DFT results

Crystal	Symmetry	Method	Hole effective mass (harmonic mean over directions) [mₑ]
Cs3RbAu2P2	No. 6	r²SCAN+SOC	0.994